First-principles data

Calculations on Ti2RhPtGa2 [P-6m2] with DFT-r2SCAN yield a ΔE$_f$ of -0.83 eV/atom.

Calculations on Ni2Pd3Cu4 [C2/m] with DFT-r2SCAN yield a Ni 3d orbital occupancy per atom of 8.8, an occupied Ni 3d band centre relative to E$_F$ of -1.64 eV, a Pd 4d orbital occupancy per atom of 9.4, an occupied Pd 4d band centre relative to E$_F$ of -3.07 eV, a Cu 3d orbital occupancy per atom of 9.8 and an occupied Cu 3d band centre relative to E$_F$ of -2.53 eV.

With r2SCAN+U, we obtain for BaTb$_2$Mn$_2$O$_7$ [C2/m, No. 12] a Ba 5p orbital occupancy per atom of 5.9, an occupied Ba 5p band centre relative to E$_F$ of -12.16 eV, a Tb 5d orbital occupancy per atom of 1.2, an occupied Tb 5d band centre relative to E$_F$ of -4.39 eV, a Mn 3d orbital occupancy per atom of 4.9 and an occupied Mn 3d band centre relative to E$_F$ of -4.40 eV.

Calculations on CaAu$_2$AlSi [I$\bar{4}$m2, No. 119] with DFT-r2SCAN yield a 400–700 nm absorption cross section per volume of a sphere in water in the small-particle limit of 21 μm²/μm³ and a 700–1350 nm absorption cross section per volume of a sphere in water in the small-particle limit of 5.7 μm²/μm³.

With DFT-r2SCAN, we obtain for KVO$_2$(HPO$_4$) [Pbca, No. 61] an elastic constant C$_{11}$ of 95.9 GPa, an elastic constant C$_{12}$ of 19.0 GPa, an elastic constant C$_{13}$ of 28.0 GPa, an elastic constant C$_{22}$ of 46.0 GPa, an elastic constant C$_{23}$ of 8.6 GPa and an elastic constant C$_{33}$ of 53.4 GPa.

With r2SCAN+U, we obtain for Tl$_2$AgNpBr$_8$ [P2/m, No. 10] a Np spin moment magnitude (with SOC) of 2.86 Bohr magnetons and a net μ$_{spin}$ (SOC) of 3.12 μB per formula unit.

With DFT-r2SCAN, we obtain for CaCu$_3$Ga$_2$ [P6/mmm, No. 191] a Cu NQCC (absolute value) of 5.02 MHz, a highest pure quadrupole resonance frequency of copper of 2.86 MHz, a principal EFG component V$_{zz}$ at the Ga site of -7.57 ×10²¹ V/m², a η of the EFG at Ga of 0.00, a Ga NQCC (absolute value) of 31.3 MHz and a highest pure quadrupole resonance frequency of gallium of 15.7 MHz.

With r2SCAN+rVV10 shifted to the HSE06 gap, we obtain for monoclinic K3Ca2USe6 [C2/m] a theoretical absorption onset relative to the band gap of 0.39 eV, a photon energy hν at the 10 per micron onset of direct absorption of 2.97 eV, a direct absorption coefficient at 589 nm of 0.00 per μm and an ideal PCE at 0.5 μm absorber thickness (direct transitions only) of 6.2 %.

Calculations on RbCuMnCl$_5$ [C2/c, No. 15] with r2SCAN+U+rVV10 yield an effective mass of holes at an angle of 6° to [101] of 0.50 m_0, an effective mass of holes at an angle of 3° to [10$\bar{1}$] of 0.95 m_0 and a m$_h$* (∥ b) of 4.6 m_0.

Calculations on Nb$_4$InGeC$_2$ [P$\bar{6}$m2, No. 187] with DFT-r2SCAN yield a wavelength of the dip in reflectivity of 630 nm and a R$_{min}$ at the reflectivity dip of 47 %.

Calculations on BiCu3Cr4O12 [Im-3] with r2SCAN+U yield an unscreened plasma energy of the conduction electrons of 1.52 eV, a lowest-energy plasmon of 9.24 eV, an absorptance averaged over the solar spectrum in the opaque limit of 77 %, a luminous transmittance T$_{lum}$ for a 10 nm thin film of 73 % and a mean imaginary dielectric constant ε₂ due to interband transitions at wavelengths of 800 to 2500 nm of 5.3.

With DFT-HSE06, we obtain for NaMoSbO$_5$ [P2$_1$/c, No. 14] a theoretical minimum direct band gap of 4.50 eV, a theoretical energy gap including spin-orbit interaction of 4.36 eV and a theoretical spin-orbit-corrected direct band-gap energy of 4.49 eV.

Calculations on Na$_3$PbIn$_3$Br$_8$ [R$\bar{3}$m, No. 166] with r2SCAN+rVV10 yield a theoretical minimum direct band gap of 3.08 eV and a theoretical energy gap including spin-orbit interaction of 2.34 eV.

With DFT-r2SCAN, we obtain for LaAuZn2In [I-4m2] an average partial charge on lanthanum by Bader partitioning of 1.56 e, an average partial charge on gold by Bader partitioning of -1.08 e, an average partial charge on zinc by Bader partitioning of -0.22 e and an average partial charge on indium by Bader partitioning of -0.03 e.

Calculations on FeCl$_2$·2H$_2$O [C2/m, No. 12] with r2SCAN+U+rVV10 yield a conduction-band effective mass at 3° from the normal to the (001) plane of 5.9 m_0.

Calculations on YTiZn2 [P4/mmm] with DFT-r2SCAN yield a 400–700 nm absorption cross section per volume of a sphere in water in the small-particle limit of 16 μm²/μm³ and a 700–1350 nm absorption cross section per volume of a sphere in water in the small-particle limit of 5.5 μm²/μm³.

Calculations on Y3Zr3CuTe2 [P-62m] with DFT-r2SCAN yield a mean local plus induced spin moment per Zr atom of 0.15 Bohr magnetons and a mean local plus induced spin moment per Cu atom of 0.12 Bohr magnetons.

With DFT-r2SCAN, we obtain for Nb$_3$W$_2$Mo$_4$ [P$\bar{3}$m1, No. 164] a G of 107 GPa, a Young's modulus of elasticity of 280 GPa, a Poisson's ratio σ of 0.31, a D$_{calc}$ of 11.6 g/cm3, a bulk modulus B of 251 GPa and a Ranganathan–Ostoja-Starzewski anisotropy index of 0.40.

Calculations on Na3Tl3MgCl8 [R-3m] with r2SCAN + spin-orbit coupling yield a spin-orbit-induced spin splitting in the valence band of 0.00 meV, a spin-splitting parameter α of the valence band of 0.00 eV Å, a conduction band spin-splitting energy of 0.00 meV and a spin-splitting strength α in the conduction band of 0.00 eV Å.

With DFT-r2SCAN, we obtain for Pt$_4$ZnSi$_3$ [Pm, No. 6] a density of states at the Fermi level with spin-orbit coupling of 0.21 per eV per atom and a cohesive energy per atom with spin-orbit coupling (SOC) of 5.18 eV/atom.

Calculations on La$_3$IrPt [C2/m, No. 12] with DFT-r2SCAN yield a 400–700 nm absorption cross section per volume of a sphere in water in the small-particle limit of 17 μm²/μm³ and a 700–1350 nm absorption cross section per volume of a sphere in water in the small-particle limit of 7.1 μm²/μm³.

Calculations on C$_{10}$H$_8$CdN$_2$O$_4$S [P$\bar{4}$2$_1$m, No. 113] with r2SCAN+rVV10 shifted to the HSE06 gap yield a photon energy hν at the 1 per micron onset of direct absorption of 3.71 eV, a theoretical absorption onset relative to the band gap of 0.31 eV, a photon energy hν at the 10 per micron onset of direct absorption of 4.98 eV, a direct absorption coefficient at 589 nm of 0.00 per μm and an ideal PCE at 0.5 μm absorber thickness (direct transitions only) of 0.7 %.

Calculations on La$_2$Zn$_2$Ga [Cmmm, No. 65] with DFT-r2SCAN yield a spectral extent of optical hyperbolicity of 0.00 eV and a mean imaginary dielectric constant ε₂ due to interband transitions at wavelengths of 800 to 2500 nm of 35.

With DFT-r2SCAN, we obtain for Rh$_2$PtZn$_3$ [P$\bar{3}$m1, No. 164] a Rh 4d orbital occupancy per atom of 8.7, an occupied Rh 4d band centre relative to E$_F$ of -1.99 eV, a Pt 5d orbital occupancy per atom of 9.3, an occupied Pt 5d band centre relative to E$_F$ of -3.27 eV, a Zn 3d orbital occupancy per atom of 10 and an occupied Zn 3d band centre relative to E$_F$ of -6.90 eV.